PBEsol at r2SCAN's lattice predicts that the N(O)–Ga(Zr) center in monoclinic zirconium(IV) oxide (charge +4, at a 3-fold site of O, C1 symmetry) (remark: the structure may be metastable in r2SCAN) has an average N–O bond length over 2 bonds to the defect N of 1.249 Å.

r²SCAN gives the N(i)–Ti(Hf) center in monoclinic hafnium(IV) oxide (No. 14) (charge +2, C1 symmetry) an average N–O bond length over 2 bonds to the defect N of 1.366 Å and a total spin magnetic moment of 1 μB.